First-principles data

With r2SCAN meta-GGA, we obtain for tetragonal Y2RuRh3Si4 in P-4m2 a per-atom electron population of the occupied Y(4d) states of 2.0, a centroid of the occupied Y 4d PDOS (E_F = 0) of -2.92 eV, a per-atom electron population of the occupied Ru(4d) states of 7.5, a centroid of the occupied Ru 4d PDOS (E_F = 0) of -2.72 eV, a per-atom electron population of the occupied Rh(4d) states of 8.4 and a centroid of the occupied Rh 4d PDOS (E_F = 0) of -3.47 eV.